Simulation summary

## Mg4Se3Te (Cm), (010) surface, 10.7 Å film
HSE06 results
calculated bandgap energy: 3.4 eV

## trigonal Al6P5N (P31m, No. 157), neutral phosphorus vacancy (site 2 of 2), 36 atoms per supercell
PBE+D3(BJ) results
remark: doubtful
net spin magnetisation per cell: 0.250 μB
largest single-site spin moment (m_max): 0.048 μB

## tetragonal Mg2SnSiN4 (I-4, No. 82), neutral magnesium vacancy (site 1 of 2), 32 atoms per supercell
PBE results
net spin magnetisation per cell: 2 μB
largest single-site spin moment (m_max): 0.330 μB

## orthorhombic hafnium zirconate (HfZrO4) (Cmmm, No. 65), (100) surface plane, film 10.4 angstroms in thickness
PBE results
electron affinity (EA): 4.4 eV

## monoclinic CdZn3S3Se (Cm, No. 8), selenium-site antimony, 1 in every 4, with +1.6% equibiaxial strain parallel to (001) in the ordered crystal's frame
vdW-DF-cx results
remark: doubtful: it includes the strain energy of another functional's geometry
substitution energy: 2.5 eV

## tetragonal mercury barium copper oxide (HgBa2CuO4) (P4/mmm, No. 123), mercury-site silver, site fraction 1/4
r²SCAN results
DOS within ~0.4 eV of E_F: 0.110 states/eV per atom

## hexagonal hafnium vanadium nitride (HfVN2) (P-6m2, No. 187), (11-20) surface plane, film 5.9 angstroms in thickness
PBE results
remark: doubtful: it includes the strain energy of another functional's geometry
E_surf: 2.1 J m-2

## vaesite (nickel disulphide), (110) surface plane, film 3.9 angstroms in thickness
r²SCAN results
IP: 5.6 eV

## AlIn3BP5 (Cm)
PBE results
directional harmonic mean hole mass ⟨1/m_h*⟩⁻¹: 0.197 m_e

## monoclinic Hf2Ti2AuZn intermetallic (Cm, No. 8)
PW91 results
cell volume per atom: 18 Å³ per atom

## rhombohedral BiSbTe3 (R3m, No. 160), nanosheet, number of layers: 2
HSE06 results
remark: doubtful
IP: 5.1 eV

## triclinic Ga3Al3As4P2 (P1, No. 1)
GFN1-xTB (tight binding) results
modulus of rigidity (Hill average): 32.16 GPa
VRH Young's modulus: 82.66 GPa
max. Γ phonon freq. (computed cell): 397.4 cm^-1
enthalpy of mixing ΔH_mix from the Cm end members GaAlAs2 and GaAlP2: -22.11 meV/atom
Poisson's ratio (Voigt–Reuss–Hill average): 0.285
Vickers hardness predicted by an empirical model: 4.856 GPa